[PBE0-D3(BJ)/SMD//B3LYP-D4] Si–H bond-breaking reaction of the model silicon cluster SiH2(SiH3)-H with OH⁻ in water, 1 M etchant, 3 more waters treated explicitly, associative channel (remark: this method missed its lab check): Gibbs energy barrier at 25 °C (largest rise from the reactants or any minimum reached first) = 63.3 kJ/mol, log10 of the Eyring rate per bond in s⁻¹ (25 °C, 1 mol/L of etchant) = 1.7